rhombohedral KScSTe (R3m); PBE; unit-cell edge length a: 4.054 Å; c: 23.44 Å
tetragonal Y2AsBr3 (P4/mmm), Sn(As) center, 1 of 4 replaced; PBEsol; unit-cell edge length a: 5.750 Å; c: 5.495 Å; average bond length at the dopant site (4 nearest neighbors): 3.060 Å; relative change in mean atomic volume: 2.352 %
triclinic MgH4As2O8 (P-1); PBE; unit-cell edge length a: 5.535 Å; lattice parameter b: 8.450 Å; c: 9.084 Å
trigonal Te (P3221), Br substituting for Te, under +1% of biaxial strain in the (0001) plane, 1 in 27; PBE+D3(BJ); unit-cell edge length a: 4.353 Å